First-principles data

Li3SrNb4O12 (Im-3); r2SCAN-L; average DOS within approximately ±0.4 eV of the Fermi level: 0.153 states/eV per atom
Ta2Se (P4/nmm); HSE06+D3(BJ); average DOS within approximately ±0.4 eV of the Fermi level: 0.488 states/eV per atom
Sc5GeTe5 (P-1), Se on the Te site (site 3 of 3), sublattice concentration 1/15; DFT-PBEsol; average DOS within approximately ±0.4 eV of the Fermi level: 0.293 states/eV per atom
Y2Rh3Si (R-3m), neutral B interstitial defect, 24-site supercell; hybrid DFT (HSE06); average DOS within approximately ±0.4 eV of the Fermi level: 0.344 states/eV per atom
Ag3BiO4 (P-43n); DFT-PBEsol; average DOS within approximately ±0.4 eV of the Fermi level: 0.416 states/eV per atom; Hill-averaged shear modulus GH: 7.12 GPa; Hill-averaged Young's modulus: 20.94 GPa; highest Γ-point phonon frequency of the simulation cell: 424.7 cm-1; Poisson's ratio from the Hill-averaged bulk and shear moduli: 0.471; longitudinal wave speed cL in a polycrystal: 3.868 km/s
Hf4N3 (R3m); DFT-PBEsol; average DOS within approximately ±0.4 eV of the Fermi level: 0.428 states/eV per atom
Ca3Mg2Ag (P4/mmm), neutral Ca vacancy (13-fold site), 24-site supercell; LAK; average DOS within approximately ±0.4 eV of the Fermi level: 0.686 states/eV per atom
Y8C3NS4 (R-3m), neutral Y interstitial, 32-atom cell; mBEEF; average DOS within approximately ±0.4 eV of the Fermi level: 0.208 states/eV per atom
Fe4Co7Pt3 (P4mm); DFT (r2SCAN); average DOS within approximately ±0.4 eV of the Fermi level: 0.518 states/eV per atom; spin polarisation near the Fermi level: -53.02 %; largest atomic spin magnetic moment: 3.048 Bohr magnetons
CsCl-type PdCu, Hf on the Cu site, 25% Hf substitution; hybrid DFT (HSE06) (remark: doubtful: the average over energy may be far from the value at the Fermi level itself, and can even change the other way); average DOS within approximately ±0.4 eV of the Fermi level: 0.317 states/eV per atom
Mg5ZrTa3 (Imm2); DFT-PBEsol; average DOS within approximately ±0.4 eV of the Fermi level: 0.602 states/eV per atom; Hill-averaged shear modulus GH: 48.36 GPa; Hill-averaged Young's modulus: 119.4 GPa; highest Γ-point phonon frequency of the simulation cell: 273.9 cm-1; ΔE_mix vs. I4/mmm Mg5Zr4 and I4/mmm Mg5Ta4: 3.792 meV/atom; Poisson's ratio from the Hill-averaged bulk and shear moduli: 0.234
Ba4PdSeI2 (P2/m), neutral Pd vacancy, 32-atom cell; HSE03; average DOS within approximately ±0.4 eV of the Fermi level: 0.682 states/eV per atom
V2Rh9Al (P4/mmm), In substituting for Al, 1 in 4; hybrid DFT (HSE06); average DOS within approximately ±0.4 eV of the Fermi level: 0.504 states/eV per atom
NbPt2Se2STe3 (Cm); rev-vdW-DF2; average DOS within approximately ±0.4 eV of the Fermi level: 0.566 states/eV per atom; ΔE_mix vs. Cm NbPt2Se3Te3 and Cm NbPt2S3Te3: -20.45 meV/atom
RuGa2Al6 (P31m), neutral antisite Ga on the Al sublattice (13-fold site), 27-site supercell; hybrid DFT (HSE06); average DOS within approximately ±0.4 eV of the Fermi level: 0.207 states/eV per atom
Mg2MnIr5B2 (P4/mbm), Ru on the Ir site (4-fold site), sublattice concentration 1/20; DFT-PBEsol (remark: not the ground state); average DOS within approximately ±0.4 eV of the Fermi level: 0.395 states/eV per atom; spin polarisation near the Fermi level: 31.88 %; M_tot per cell: 10.87 Bohr magnetons; largest atomic spin magnetic moment: 2.753 Bohr magnetons
PtPdNi2Si2 (P4mm), neutral antisite Pd on the Si sublattice (next to 4 Ni, 4 Pd and 1 Pt), 24-site supercell; rVV10; average DOS within approximately ±0.4 eV of the Fermi level: 0.505 states/eV per atom
Sn3Ge7Si6 (Cm), Al on the Ge site (site 2 of 7), sublattice concentration 1/14; hybrid DFT (HSE06); average DOS within approximately ±0.4 eV of the Fermi level: 0.083 states/eV per atom
Ge7Si5C2 (R3m), P on the Ge site (site 7 of 7), 4.76% P substitution; DFT (r2SCAN); average DOS within approximately ±0.4 eV of the Fermi level: 0.107 states/eV per atom
Co3PdNi4 (Pm); HISS (remark: doubtful: the cells may be in different spin or electronic states, so their differences needn't come from the stated change); average DOS within approximately ±0.4 eV of the Fermi level: 0.219 states/eV per atom; spin polarisation near the Fermi level: -5.64 %; largest atomic spin magnetic moment: 2.273 Bohr magnetons
Ti3NbAl2C2 (P3m1), neutral Nb-on-Ti antisite (site 3 of 3), 32-atom cell; rSCAN; average DOS within approximately ±0.4 eV of the Fermi level: 0.335 states/eV per atom
NiSbO2 (C2221), neutral antisite Ni on the Sb sublattice, 32-site supercell; DFT-PBEsol; average DOS within approximately ±0.4 eV of the Fermi level: 0.320 states/eV per atom; spin polarisation near the Fermi level: -39.38 %; M_tot per cell: 11.03 Bohr magnetons; largest atomic spin magnetic moment: 1.269 Bohr magnetons
Ba4AgIn (P4/mmm), Cu on the Ag site, sublattice concentration 1/4; DFT (r2SCAN); average DOS within approximately ±0.4 eV of the Fermi level: 1.002 states/eV per atom
Mg12AuIn3 (P4/mmm), neutral In vacancy (site 2 of 2), 32-site supercell; OFR2; average DOS within approximately ±0.4 eV of the Fermi level: 0.421 states/eV per atom